Simulation summary

[DFT-r2SCAN] Ti₂V₅Mo₂ (space group C2/m, monoclinic): average Bader charge of Ti = 0.89 e, average Bader charge of V = 0.00 e, average Bader charge of Mo = -0.90 e
[r²SCAN+U] Bi2CuIrO8 (space group Cmmm): average Bader charge of Bi = 2.45 e, average Bader charge of Cu = 1.27 e, average Bader charge of Ir = 2.07 e, average Bader charge of O = -1.03 e
[DFT-r2SCAN] hcp Gd (space group P63/mmc): average Bader charge of Gd = 0.00 e
[DFT-r2SCAN] V₅Zn (space group Cmmm, orthorhombic): average Bader charge of V = 0.17 e, average Bader charge of Zn = -0.84 e